{"compound": "ordered AlSb₀.₇₅As₀.₂₅", "space_group": "#215", "method": "DFT-PBEsol", "bulk modulus [GPa]": 57}
{"compound": "Cd2 In1 N1", "space_group": "#166", "method": "DFT-PBEsol", "bulk modulus [GPa]": 66}
{"compound": "As1 Te2 Tl1", "space_group": "#160", "method": "MACE-MPA-0 (machine-learned potential)", "bulk modulus [GPa]": 28}
{"compound": "Ba2Au2SnAs", "space_group": "P-6m2", "method": "MACE-MPA-0 (machine-learned potential)", "bulk modulus [GPa]": 41}
{"compound": "Ru1 Y1 Zn2", "space_group": "#139", "method": "DFT-PBEsol", "bulk modulus [GPa]": 121}
{"compound": "Ag2 S1 Se3 Si1 Sr1", "space_group": "#1", "method": "MACE-MPA-0 (machine-learned potential)", "bulk modulus [GPa]": 36}
{"compound": "In3 N4 Ti1", "space_group": "#6", "method": "PET-OMAD-S (machine-learned potential)", "bulk modulus [GPa]": 133}
{"compound": "Pd2Au2Zn", "space_group": "I4/mmm", "method": "PET-OMAD-S (machine-learned potential)", "bulk modulus [GPa]": 167}
{"compound": "Al1 Mg1 Zr6", "space_group": "#123", "method": "EAM (force field)", "bulk modulus [GPa]": 95}
{"compound": "Ba1 Ca1 Sb1", "space_group": "#129", "method": "PET-OMat-S (machine-learned potential)", "bulk modulus [GPa]": 28}
{"compound": "Hg1 La1 O1 Sb1", "space_group": "#129", "method": "MACE-MPA-0 (machine-learned potential)", "bulk modulus [GPa]": 62}
{"compound": "Br5 Cs2 Rb2 Tl1", "space_group": "#5", "method": "DFT (r2SCAN)", "bulk modulus [GPa]": 13}